Simulation summary

PBE gives Al4GaAs4Sb [No. 160] a lattice parameter along the a axis of 4.127 Å, a lattice parameter c of 50.60 Å, a density ρ of 3.999 g/cm^3, a mean NN distance of 2.501 Å and a closest atom–atom distance of 2.482 Å. PBE gives ceria (CeO2) [Fm-3m] a lattice parameter along the a axis of 5.464 Å, a density ρ of 7.009 g/cm^3, a mean NN distance of 2.366 Å and a closest atom–atom distance of 2.366 Å. Experimentally, it has a = 5.411 Å (fluorite, powder, after six TPR/OSC redox cycles, XRD) and a density of 7.22 g/cm³. PBEsol predicts that InRbS2 [No. 122] has a lattice parameter along the a axis of 7.362 Å, a lattice parameter c of 8.753 Å, a density ρ of 3.702 g/cm^3, a mean NN distance of 2.664 Å and a closest atom–atom distance of 2.466 Å. rev-vdW-DF2 gives MoPtTe4 [No. 187] a lattice parameter along the a axis of 3.648 Å and a lattice parameter c of 13.27 Å. PBEsol predicts that RuMo [No. 187] has a lattice parameter along the a axis of 2.740 Å, a lattice parameter c of 4.403 Å, a density ρ of 11.43 g/cm^3, a mean NN distance of 2.711 Å and a closest atom–atom distance of 2.711 Å. r²SCAN gives hexagonal WSi2 [P6222] a lattice parameter along the a axis of 4.581 Å and a lattice parameter c of 6.612 Å. Experimentally, WSi2 (P6222) has a = 4.614, c = 6.414 Å (CrSi2 type, hexagonal, 300 K). PBE gives an As-on-S substitution (site 1 of 4) in Be3Cd2S4Te [No. 8] (1 of 12 replaced) a lattice parameter along the a axis of 6.507 Å, a unit-cell edge length b of 3.756 Å, a lattice parameter c of 16.75 Å, a doped-site bond distance d_avg, averaged over the 4 nearest neighbours of 2.244 Å and a ΔV/V (per-atom volumes) of 0.099 %. PBE+D3(BJ) predicts that Sn2S2TeSe [No. 156] has a lattice parameter along the a axis of 3.797 Å and a lattice parameter c of 24.25 Å. PBEsol predicts that CoAgCu [P3m1] (remark: not the ground state) has a lattice parameter along the a axis of 2.639 Å and a lattice parameter c of 6.454 Å. r²SCAN gives a P-on-N substitution in Ti2CN [No. 141] (1 of 8 replaced) a lattice parameter along the a axis of 4.328 Å, a lattice parameter c of 8.713 Å, a doped-site bond distance d_avg, averaged over the 6 nearest neighbours of 2.301 Å and a ΔV/V (per-atom volumes) of 3.769 %. r²SCAN predicts that a Hf-on-Ti substitution in Ti2LaLiO6 [No. 25] (1 of 8 replaced) has a lattice parameter along the a axis of 3.900 Å, a unit-cell edge length b of 7.810 Å, a lattice parameter c of 3.970 Å, a doped-site bond distance d_avg, averaged over the 6 nearest neighbours of 2.050 Å and a ΔV/V (per-atom volumes) of 2.065 %. PBE predicts that a Si-on-Ga substitution in ordered In0.5Ga0.5N [No. 115] (-2% biaxial strain in the (001) plane, 1/8 doping) has a lattice parameter along the a axis of 3.312 Å, a lattice parameter c of 4.926 Å, a doped-site bond distance d_avg, averaged over the 4 nearest neighbours of 1.797 Å and a ΔV/V (per-atom volumes) of -0.338 %. PBE gives an Al-on-Sn substitution (next to 3 Si and 1 Sn) in ordered Sn0.25Ge0.375Si0.375 [No. 1] (1 of 8 replaced) a lattice parameter along the a axis of 4.124 Å, a unit-cell edge length b of 7.167 Å, a lattice parameter c of 7.175 Å, a doped-site bond distance d_avg, averaged over the 4 nearest neighbours of 2.507 Å and a ΔV/V (per-atom volumes) of -1.213 %. PBEsol gives a Li-on-Ni substitution (next to 4 Mn and 8 Ni) in Ni6FeMn [No. 123] (-2% equibiaxial strain parallel to (001), Li doping level 16.7%) a lattice parameter along the a axis of 3.429 Å, a lattice parameter c of 7.170 Å, a doped-site bond distance d_avg, averaged over the 12 nearest neighbours of 2.481 Å and a ΔV/V (per-atom volumes) of 0.157 %. PBEsol predicts that AlCu2Ni [No. 216] has a lattice parameter along the a axis of 5.701 Å. r²SCAN predicts that In2PSb [R3m] has a lattice parameter along the a axis of 4.403 Å and a lattice parameter c of 21.68 Å. r²SCAN gives Pd4Y3 [No. 148] a lattice parameter along the a axis of 13.20 Å and a lattice parameter c of 5.726 Å. PBEsol predicts that a Ga-on-Al substitution (site 5 of 6) in Al3CoTi2 [No. 25] (x_Ga = 16.7%) has a lattice parameter along the a axis of 3.794 Å, a unit-cell edge length b of 3.895 Å, a lattice parameter c of 11.64 Å, a doped-site bond distance d_avg, averaged over the 12 nearest neighbours of 2.685 Å and a ΔV/V (per-atom volumes) of -0.667 %. PBEsol predicts that a sheet of Ga6Te3SeS2 has a lattice parameter along the a axis of 6.676 Å and a distance between the outermost atomic planes of 4.925 Å. PBEsol predicts that a (11-20) film of TiTaC (about 9 Å thick) has a lattice parameter along the a axis of 4.881 Å, a unit-cell edge length b of 5.287 Å, a mean NN distance of 2.079 Å and a distance between the outermost atomic planes of 7.535 Å. PBE gives a Sn-on-P substitution (site 1 of 4) in 2-MnP4 (1 of 24 replaced) a lattice parameter along the a axis of 5.184 Å, a unit-cell edge length b of 5.878 Å, a lattice parameter c of 5.908 Å, a doped-site bond distance d_avg, averaged over the 4 nearest neighbours of 2.453 Å and a ΔV/V (per-atom volumes) of 3.209 %. r²SCAN predicts that a Sn-on-Sb substitution (next to 1 Ga and 3 In) in Ga2InAsSb2 [No. 156] (1 of 8 replaced) has a lattice parameter along the a axis of 4.302 Å, a lattice parameter c of 10.78 Å, a doped-site bond distance d_avg, averaged over the 4 nearest neighbours of 2.718 Å and a ΔV/V (per-atom volumes) of -0.280 %. PBE gives an Al-on-Ge substitution (site 3 of 3) in ordered Ge1.5Si1.5N4 [No. 6] (x_Al = 8.33%) a lattice parameter along the a axis of 7.889 Å, a unit-cell edge length b of 3.013 Å, a lattice parameter c of 7.903 Å, a doped-site bond distance d_avg, averaged over the 4 nearest neighbours of 1.840 Å and a ΔV/V (per-atom volumes) of 0.126 %. PBE+D3(BJ) gives SnTiSe4 [No. 11] a lattice parameter along the a axis of 8.626 Å, a unit-cell edge length b of 3.685 Å, a lattice parameter c of 8.851 Å, a density ρ of 5.713 g/cm^3, a mean NN distance of 2.589 Å and a ∠(a, c) of the conventional cell of 94.61 °.